DFT results

Bi<sub>4</sub>S<sub>3</sub>Te<sub>3</sub>, 2D sheet, +1% in-plane uniaxial strain perpendicular to the shortest lattice vector by PBE (remark: doubtful) → ionization potential 5.33 eV
palladium selenite, 2D sheet by LDA → ionization potential 5.58 eV
Bi<sub>3</sub>SbTe<sub>6</sub>, 2D sheet, strained +2.4% along both in-plane axes by PBE → ionization potential 5.32 eV
indium monoselenide, 2D sheet by PBE+D3(BJ) → ionization potential 6.00 eV
Bi<sub>2</sub>SeS<sub>2</sub>, 2D sheet by MS2 → ionization potential 5.24 eV
SbGaSe<sub>2</sub>Te, 2D sheet, strained -0.5% along both in-plane axes by PBEsol (remark: doubtful) → ionization potential 4.37 eV
SnPt<sub>3</sub>S<sub>8</sub>, 2D sheet by PBE → ionization potential 6.19 eV
Ga2SeS, sheet by PBE+D3(BJ) (remark: doubtful) → ionization potential 6.13 eV
SnSSe, 2D sheet by PBE+SOC (remark: doubtful) → ionization potential 6.15 eV
PbSnO2, sheet, +2% uniaxial strain in its plane, at right angles to a shortest lattice vector, other dimensions held by PBE → ionization potential 4.59 eV
WSeTe, 2D sheet, strained +1.2% along both in-plane axes by WC → ionization potential 4.85 eV
lead(II) oxide, 2D sheet by HSE06 → ionization potential 5.15 eV
BiSb<sub>3</sub>Se<sub>2</sub>Te<sub>4</sub>, 2D sheet, uniaxially strained in-plane by +1.6%, normal to a shortest lattice vector, remaining dimensions unchanged by PBE → ionization potential 4.99 eV
cadmium iodide, 2D sheet by HSE06 → ionization potential 7.14 eV
aluminum chloride, 2D sheet by r2SCAN → ionization potential 8.29 eV
GeSnCl<sub>4</sub>, 2D sheet, using the CdSnCl<sub>4</sub> cell parameters by HSE03 → ionization potential 7.33 eV
tin monoxide, 2D sheet by PBEsol → ionization potential 5.49 eV
germanium selenide, 2D sheet, strained +1.5% along both in-plane axes by HSE06 → ionization potential 4.73 eV
Ga<sub>4</sub>Te<sub>2</sub>SeS, 2D sheet, strained -1.2% along both in-plane axes by LDA (remark: doubtful) → ionization potential 5.51 eV
germanium monosulfide, 2D sheet, uniaxially strained in-plane by +2.4%, normal to a shortest lattice vector, remaining dimensions unchanged by LDA → ionization potential 4.92 eV
In<sub>5</sub>GaSe<sub>6</sub>, 2D sheet, strained +1.2% along both in-plane axes by HSE06@PBE → ionization potential 6.34 eV
Hf<sub>3</sub>Se<sub>5</sub>Te, 2D sheet by PBE → ionization potential 5.32 eV
BiSb<sub>3</sub>Te<sub>6</sub>, 2D sheet by LDA → ionization potential 5.36 eV
AlPN2, sheet, +0.8% biaxial strain in its plane by r2SCAN → ionization potential 6.16 eV
lead selenide, 2D sheet, strained +2.4% along both in-plane axes by r2SCAN → ionization potential 4.89 eV
Zr<sub>2</sub>S<sub>2</sub>SeTe, 2D sheet, strained +1.5% along both in-plane axes by BLYP → ionization potential 4.93 eV
CdGeCl6, sheet by PBE → ionization potential 7.76 eV
NaSbSeTe, 2D sheet, uniaxial Δa/a<sub>0</sub> = +1.2%, with a the shortest lattice vector by RPBE → ionization potential 5.00 eV
gallium selenide, 2D sheet by HSE06@PBE → ionization potential 6.23 eV
CuAlI<sub>4</sub>, 2D sheet, strained +0.5% along both in-plane axes by PBE → ionization potential 4.80 eV
CdPbO<sub>2</sub>, 2D sheet by PBE+D3 (remark: doubtful) → ionization potential 3.98 eV
Sb<sub>2</sub>SeTe<sub>2</sub>, 2D sheet, strained +4.8% along both in-plane axes by WC → ionization potential 5.36 eV